Calculated properties

With r2SCAN, we obtain for an O atom (bonded to 1 In and 2 Ga; 3.58 Å from the defect) at interstitial H (charge +1; as a hydroxyl; nearest metals Ga at 2.4 Å, Ga at 2.5 Å, Ga at 2.8 Å, Ga at 2.8 Å and In at 3.2 Å) in a-In–Ga–Zn–O with cation ratio In:Ga:Zn = 2:3:1 (remark: such values missed their lab check; a learned potential made the glass) a quadrupole coupling C_Q of ¹⁷O of 6.37 MHz and a field-gradient asymmetry η of 0.25.

Calculations on an Cu atom dissolved interstitially in amorphous Zr₂Al₂O₇ (total charge +1, EF halfway between the band edges, sample mean over cells with the metal at each cell's lowest-energy site) with HSE06 on r2SCAN geometries (remark: not checked against measurements; a learned potential made the glass; the glass settled further in some cells) yield a solution energy (against a free Cu atom) of -2.36 eV.

Calculations on the reaction Ru(CH3NC(CH3)NCH2)(Me-amd)* → Ru(Me-amd)* + CH3NC(CH3)NCH2* on Ru/Si-terminated CsCl-type RuSi(110) (Me-amd: N,N'-dimethylacetamidinate) with rev-vdW-DF2 (remark: this method puts whole depositions too far uphill) yield a reaction energy (each species adsorbed separately) of 0.47 eV.

With PBEsol ΔSCF on r2SCAN+rVV10 geometries, we obtain for a C atom (in C9H15Pt; bonded to 2 H and C, and to Ru of the surface) of the adsorbed product of the step Pt(MeCp)Me3 → C9H15Pt* + H* (Pt(MeCp)Me3 dissociates at a C-H bond of the ring's methyl) on pristine Ru(0001) (surface coverage 0.99 nm⁻²) (remark: not checked against measurements; the product may have lower forms) a core-level C 1s binding-energy shift (relative to C bonded to 3 H and C in gaseous Pt(MeCp)Me3, after adding the adsorbate-free surface's work function) of -1.85 eV.